Calculated properties

At the ωB97M-V//r2SCAN+rVV10 level, the reaction Si-H* + SiH2(NEt2)2 → Si-SiH2(NEt2)* + HNEt2 (ligand exchange on a hydrogen-ended surface) on Si(100)-(2×1):H, one H per surface dimer atom (1.18 nm² cell) (remark: not checked against measurements) shows an adsorption energy before reaction (negative if bound) of -0.78 eV, a reaction energy (from the separated reactants to the separated products) of 0.12 eV and a reaction energy (from the separated reactants to the separated products, at the best site found) of 0.09 eV.